DFT results

HgGeTe (P3m1) by MS-PBEl -> density of states within about 0.4 eV of the Fermi level 0.262 states/eV per atom
ordered In1.5Ga1.5S4 (Imm2), neutral S vacancy (V(S)) (site 4 of 4), 28-atom cell, from the pure elements by DFT-LDA -> formation energy 2.09 eV